Calculated properties

GaAlN₂ (F4̄3m, No. 216) | DFT (r2SCAN) (remark: doubtful: it includes the strain energy of another functional's geometry) | E − E(R3m ordering) -0.030 meV/atom
SrCuSb (P6₃/mmc, No. 194), uniaxial strain ε = -2% along [0001] | DFT (r2SCAN) | mean lateral strain ε_lat 0.334 %
Pb2P2S7 (C2), +1% uniaxial strain along [001] | mBJ | mh* (harmonic average over directions) 1.533 mₑ
CaTl₂Si₂ (P4mm, No. 99), +1% (110) biaxial strain, out-of-plane dimension fixed | r2SCAN+D3(BJ) (remark: doubtful) | electronic density of states near the Fermi level (within about 0.2 eV) 0.222 states/eV per atom
RbF, sheet | DFT-PBEsol | IP 5.61 eV
PdPt₃Ge₄ (Pm, No. 6) | DFT (r2SCAN) | average volume per atom 16.4 Å³ per atom
Nb₂SSe₃ (P3̄m1, No. 164) | SevenNet-l3i5 (machine-learned potential) (remark: doubtful: it includes the strain energy of another functional's geometry) | enthalpy of formation -0.85 eV per atom
Sc₂GaAlO₆ (R3, No. 146) | DFT (r2SCAN) (remark: doubtful) | electron band mass 0.82 mₑ
Au₅Sn (R32, No. 155), uniaxial strain ε = -4.5% along [11̄00] | DFT-PBE | mean lateral strain ε_lat 1.920 %
orthorhombic GeSe | PET-OMat-S (machine-learned potential) (remark: doubtful: it includes the strain energy of another functional's geometry) | enthalpy of formation -0.22 eV per atom [measured: formation enthalpy -50.3 kJ/mol, or -0.261 eV/atom (298.15 K, fluorine combustion calorimetry)]
MnAl (Pm3̄m, No. 221) | DFT-PBE (remark: not the ground state) | average volume per atom 13.2 Å³ per atom
As4Se3S3, sheet, +2% uniaxial strain along a shortest lattice vector, other dimensions held | DFT-PBE | electron band mass 1.09 mₑ